First-principles data

## SnCu6O8 (space group Fm-3m, cubic)
r²SCAN+U results
theoretical least direct gap: 1.27 eV
theoretical band gap with spin-orbit coupling: 1.20 eV

## RaSiO3 (space group P6_3/mmc, hexagonal)
r²SCAN results
volume: 13.7 Å³/atom